Calculated properties

Q: What does rev-vdW-DF2//r²SCAN+rVV10 give for H2 adsorbed on a full inhibitor layer of ethanethiol (bound by EtSH → C2H5S* + ½ H2; 5.0 per nm²) on clean TiN(100) (lateral cell area: 1.78 nm²) (remark: r2SCAN+rVV10 missed its lab check on layers' densities and losses)?
A: The energy of molecular adsorption, with negative values meaning bound is -0.02 eV.

Q: What does ωB97M-V//r²SCAN+rVV10 give for the reaction [C4H9S]* + Hf(NMe2)4 → NMe2* + [C4H9S]Hf(NMe2)3 (Hf(NMe2)4 = tetrakis(dimethylamido)hafnium) at a full inhibitor layer of butanethiol (bound by BuSH → C4H9S* + H*; 0.8 per nm²) on bare amorphous HfO2 (1.19 nm² cell) (remark: not checked against measurements; in the adsorbed product the ligand only bridges to the surface; one patch of a glass that a learned potential made)?
A: The E(adsorbed products) − E(separated reactants) is -1.53 eV.

Q: What does transition-state theory on optB88-vdW//r²SCAN+rVV10 give for the reaction [C5H7O2]* + Mo(C6H6)2 → [C5H7O2]Mo(C6H6)* + C6H6 at a full inhibitor layer of acetylacetone (enol) (bound by Hacac → C5H7O2* + ½ H2; 2.7 per nm²) on W (110), bare (surface cell area 1.48 nm², p = 10 Pa) (remark: not checked against measurements; a structure isn't fully relaxed; from a constrained structure, not a true saddle; with estimated vibrations)?
A: The log10 of the reaction probability at 250 °C is -15.9.

Task: estimate the HSE06-D3(BJ)//r²SCAN+rVV10 result for the reaction O-[C3H9Si]* + Ir(MeCp)(chd) → O-Ir(chd)* + [C3H9Si]MeCp (Ir(MeCp)(chd) = (1,3-cyclohexadiene)(methylcyclopentadienyl)iridium) at a full inhibitor layer of (dimethylamino)trimethylsilane (bound by SiMe3(NMe2) + H* → SiC3H9* + C2H7N; 0.7 per nm²) on model SiOCH: methylated a-SiO₂, 2.8 Si-CH₃ nm⁻², 1.4 OH nm⁻² (lateral cell area: 1.45 nm²) (remark: not checked against measurements; one patch of a glass that a learned potential made; the slab may have a lower form).
Answer: E(adsorbed products) − E(separated reactants) 2.60 eV and reaction energy between isolated reactants and isolated products 2.74 eV